compound; case; method; remark; result
amorphous silicon nitride with excess silicon and 13 at.% incorporated H (SiN:H, simulated as Si52N56H16); reaction Si-Si + NH3 → Si-NH2 + H-Si of one molecule with one Si-Si bond, arithmetic mean across 3 typical bonds; r2SCAN on r2SCAN+rVV10 geometries; "the same calculation in r2SCAN+rVV10 missed its lab check on reaction energies; the glass is a bond-switching model; many such bonds gave no path"; ΔE_rxn (vs. free molecule + empty glass, negative = favourable) 1.01 eV
H-terminated Si0.5Ge0.5(100)-(2×1) with one H per dimer atom; "etch step (*Ge)(*Si)GeH2 → the surface without it + GeH2(g) (GeH2 leaving; once the site has reacted with 1 H2), at the Ge that starts bonded to H at 1.53, H at 1.54, Si at 2.39 and Ge at 2.43 Å, whose 2.39 Å bond breaks, whose 2.43 Å bond breaks, 1.22 nm² cell"; rev-vdW-DF2//r2SCAN+rVV10; "r2SCAN+rVV10 missed its lab check on desorption; one random arrangement of the alloy"; ΔE_rxn (to separated products) 3.58 eV
β-Si3N4(0001) with surface densities of 6.0 NH2/nm² and 6.0 NH/nm²; "etch step (*N)2SiF2 + HF(g) + H2O(g) → (*N)SiF3 + *NH + H2O(g) (HF breaking the Si-N back bond, with H2O as the proton's relay; once the site has reacted with 1 HF; the site also has a dative bond to *NH2), periodic surface cell, 1.50 nm² in area"; r2SCAN+rVV10; "not checked against measurements; other bonds change too"; best-site net reaction energy including product desorption, relative to the separated reactants -1.63 eV
step in which adsorbed AlH(CH3)2 and adsorbed RuCl4 react to give adsorbed AlH(CH3)2Cl and adsorbed RuCl3 on Al/Ru-terminated RuAl(110); -; rev-vdW-DF2; this method puts whole depositions too far uphill; energy change of the surface reaction, each species adsorbed on its own 0.82 eV
loss of one H atom from adsorbed CH3OH to the Rh(111) surface, leaving CH2OH* and H*, at a PF3 precoverage of 3.0 per nm²; slab area 1.01 × 10⁻¹⁴ cm² per cell; r2SCAN+rVV10//rev-vdW-DF2; "not checked against measurements; the slab's lower magnetic state isn't used"; energy change of the surface reaction, each species adsorbed on its own -0.20 eV
adsorbed SiH3Cl → adsorbed SiH3 + adsorbed Cl on Co/Si-terminated CoSi(100) bearing 2.6 acac ligands per nm²; 1.56 nm² cell, acac: acetylacetonate; optB88-vdW//rev-vdW-DF2; not checked against measurements; energy change of the surface reaction, each species adsorbed on its own -0.01 eV
As2Se3 (amorphous); reaction As-Se + H2 → As-H + H-Se of one molecule with one As-Se bond, min. found across such bonds; r2SCAN+rVV10; "this method missed its lab check on reaction energies; a learned potential made the glass"; ΔE_rxn (vs. free molecule + empty glass, negative = favourable) 0.13 eV
SiI3OCH3* → SiI2OCH3* + I* on the Si-terminated NbSi2(10-12) surface; -; r2SCAN+rVV10//rev-vdW-DF2; not checked against measurements; energy change of the surface reaction, each species adsorbed on its own -1.75 eV
the reaction Ta(NH2)I4* → TaI4* + NH2* on N-terminated ε-TaN(10-11); -; optB88-vdW//rev-vdW-DF2; this method puts whole depositions too far uphill; energy change of the surface reaction, each species adsorbed on its own -0.53 eV
(2×1)-reconstructed Si(100) carrying one F on every dimer atom; "etch step F(g) → F (on its neighbour Si), with the surface's Si-Si parted (the first reaction of F• near the C-Si back bond of (*Si)2CF2; once the site has reacted with 1 F2; C in place of the reacting Si atom), periodic surface cell, 1.18 nm² in area"; HSE06-D3(BJ)//r2SCAN+rVV10; "not checked against measurements; the path was followed in a higher electronic state"; ΔE from the separated reactants to the product -3.07 eV
reaction Hf(N(CH3)2)3(NH2)* → Hf(HN(CH3)2)(N(CH3)2)2(NH)* on Hf/N-terminated HfN(100); -; optB88-vdW//rev-vdW-DF2; this method puts whole depositions too far uphill; energy change of the surface reaction, each species adsorbed on its own 0.47 eV
dissociation of adsorbed CH3CH(CH)N into adsorbed CH3C(CH)N and H on the Co/Si-terminated CoSi2(110) surface; -; r2SCAN+rVV10//rev-vdW-DF2; not checked against measurements; energy change of the surface reaction, each species adsorbed on its own -0.18 eV
CH3NH* → CH3N* + H* on the Al-terminated Ni2Al3(10-11) surface; -; rev-vdW-DF2; not checked against measurements; energy change of the surface reaction, each species adsorbed on its own -0.03 eV
GeSe (amorphous); reaction Ge-Se + HF → Ge-F + H-Se of one molecule with one Ge-Se bond, one selected typical bond of 2.4 Å, first shell of 2 Se and 2 Ge around the attacked Ge and 2 Ge around the departing Se, whose bond angle is 96°; r2SCAN on r2SCAN+rVV10 geometries; "the same calculation in r2SCAN+rVV10 missed its lab check on reaction energies; a learned potential made the glass; the attacked bond doesn't fully break"; ΔE_rxn (vs. free molecule + empty glass, negative = favourable) 0.75 eV
H2(ads) → 2 H(ads) on Al-terminated Al3Ta(110), I precoverage 2.9 nm⁻²; slab area 1.4 × 10⁻¹⁴ cm² per cell; rev-vdW-DF2; not checked against measurements; energy change of the surface reaction, each species adsorbed on its own -0.54 eV
hydroxylated anatase TiO2(001), with 4.7 terminal OH per nm²; reaction O-H* + Ti(OtBu)4 → O-Ti(OtBu)3* + tBuOH (first ligand exchange), 1.28 nm² cell; r2SCAN+rVV10; not checked against measurements; reaction energy from separated reactants to separated products -1.21 eV
adsorbed AlH(CH3)2 → adsorbed Al(CH3)2 + adsorbed H on Al/Ni-terminated NiAl(110) bearing 2.4 acac ligands per nm²; 1.64 nm² cell, acac: acetylacetonate; rev-vdW-DF2; "this method puts whole depositions too far uphill; an adsorbed state may be short-lived; the layer rearranges into a lower form than its reference"; energy change of the surface reaction, each species adsorbed on its own -0.54 eV
the reaction Me-amd* → CH3NC(CH3)NCH2* + H* on Cu(111); Me-amd: N,N'-dimethylacetamidinate; rev-vdW-DF2; not checked against measurements; energy change of the surface reaction, each species adsorbed on its own 0.62 eV
SiH4* + I* → SiH3* + HI* on Si-terminated TaSi2(10-12) with an I precoverage of 6.5 per nm²; slab area 1.53 × 10⁻¹⁴ cm² per cell; RPBE//rev-vdW-DF2; "not checked against measurements; the surface itself rearranges; an adsorbed state may be short-lived; the layer rearranges into a higher form than its reference, and a lower one may exist; the search may have missed a lower arrangement of the layer"; energy change of the surface reaction, each species adsorbed on its own 0.52 eV
α-Al2O3(0001) after chlorination, bearing 5.1 terminal Cl and 5.1 bridging OH per nm²; reaction O-H* + Ta(NMe2)5 → O-Ta(NMe2)4* + HNMe2 (first ligand exchange), slab model with a 1.37 nm² lateral cell; r2SCAN+rVV10; "not checked against measurements; other bonds change too"; "reaction energy from separated reactants to separated products -0.25 eV; ΔE_rxn from the separated reactants to the adsorbed products, prior to desorption -0.79 eV; desorption energy of the gaseous product 0.55 eV"
clean Ta(110); "reaction AlMe2* → AlMe* + Me* (further dissociation; following AlMe3 → AlMe2* + Me*; the grafted Al is bonded to four Ta of the surface), slab model with a 1.23 nm² lateral cell"; r2SCAN+rVV10; "not checked against measurements; the initial surface has a lower form"; "ΔE_rxn -0.41 eV; reaction energy into the product at the optimal site identified -0.75 eV"
SiBr2(ads) → SiBr(ads) + Br(ads) on tetragonal MoSi2(110) (Mo/Si termination); -; RPBE//rev-vdW-DF2; not checked against measurements; energy change of the surface reaction, each species adsorbed on its own -0.14 eV
CF2CCHC(CF2)O* → CFCCHC(CF2)O* + F* on Al/Cu-terminated θ-CuAl2(101); -; RPBE//rev-vdW-DF2; "not checked against measurements; the surface itself rearranges"; energy change of the surface reaction, each species adsorbed on its own -1.15 eV
cyclo[C(CH3)(NCH3)N(CH3)Si]* → SiC(CH3)(NCH3)2* on Ni(111); -; RPBE//rev-vdW-DF2; "not checked against measurements; a bond is so stretched that an adsorbate may be little more than its pieces"; energy change of the surface reaction, each species adsorbed on its own 1.27 eV
LiF(100); ligand transfer F* + SiHCl(CH3)2 → Cl* + SiHF(CH3)2, which hands Cl to a top Li atom (originally bonded to 5 F), periodic surface cell, 1.18 nm² in area; HSE06-D3(BJ)//r2SCAN+rVV10; "not checked against measurements; the product has a lower form"; "reaction energy from the separated reactants to the separated products 1.47 eV; product desorption energy 1.23 eV"
hydroxylated bixbyite In2O3(111), OH_br density = 3.4 nm⁻² (br = bridging); "reaction O-H* + O-In(OH)2* → (O)2In(OH)* + H2O (condensation; following O-H* + InMe3 → O-InMe2* + CH4 and then O-InMe2* + H2O → O-InMe(OH)* + CH4 and then O-InMe(OH)* + H2O → O-In(OH)2* + CH4; the grafted In is bonded to one O and one OH of the surface), slab model with a 1.78 nm² lateral cell"; HSE06-D3(BJ)//r2SCAN+rVV10; not checked against measurements; E_rxn to the isolated products, best site sampled 1.47 eV
H-covered Ge(110) with one adatom bound to each topmost Ge; "etch step (*Ge)GeH3 → *GeH + GeH2(g) (GeH2 leaving; once the site has reacted with 2 H2), simulation box with 1.36 nm² in-plane area"; HSE06-D3(BJ)//r2SCAN+rVV10; "r2SCAN+rVV10 missed its lab check on desorption; may include the relief of strain in an etched pit"; ΔE_rxn (to separated products) 1.76 eV
the reaction Hf(CH3NCH2)(N(CH3)2)3* → Hf(N(CH3)2)3* + CH3NCH2* on Si-terminated HfSi(210) (axes b < c < a); -; rev-vdW-DF2; this method puts whole depositions too far uphill; energy change of the surface reaction, each species adsorbed on its own -0.08 eV
reaction Al(CH3)(Cp)* → Al(CH3)* + (Cp)* on Al-terminated D023-ZrAl3(110); -; optB88-vdW//rev-vdW-DF2; this method puts whole depositions too far uphill; energy change of the surface reaction, each species adsorbed on its own -0.24 eV
α-AlF3(01-12) at its fivefold-coordinated site; "ligand transfer F* + SiCl4 → Cl* + SiFCl3, which hands Cl to a top Al atom (originally bonded to 5 F; already with 1 Cl in place of as many F), periodic surface cell, 1.92 nm² in area"; ωB97M-V//r2SCAN+rVV10; "not checked against measurements; other bonds change too; the ligand ends on another atom"; "reaction energy from the separated reactants to the separated products -0.22 eV; product desorption energy 0.16 eV"
otherwise bare InP(110); "reaction AsH2* + H* → AsH* + H2(g) (elimination from an adsorbed fragment; the group's H leaves with the other site's H, and its As atom bonds to that site) at two bonded surface atoms (In-AsH2 and P-H), slab model with a 1.47 nm² lateral cell"; ωB97M-V//r2SCAN+rVV10; "not checked against measurements; the surface rearranged as it relaxed"; "ΔE_rxn (separated products) 1.11 eV; E_rxn, adsorbed final state, no desorption 1.06 eV; desorption energy of the gaseous product 0.05 eV"
fluorine-terminated m-HfO2(-111) with a F surface density of 18.3 nm⁻²; "ligand transfer F* + Al(CH3)3 → CH3* + AlF(CH3)2, which hands CH3 to a top Hf atom (originally bonded to 5 F and 3 O; already with 1 CH3 in place of as many F), periodic surface cell, 1.31 nm² in area"; rev-vdW-DF2//r2SCAN+rVV10; "not checked against measurements; a surface atom is also pulled from its site; the product has a lower form; the starting surface has a lower form; the surface is metastable, as it has a lower form"; "reaction energy from the separated reactants to the separated products 0.70 eV; product desorption energy 2.15 eV"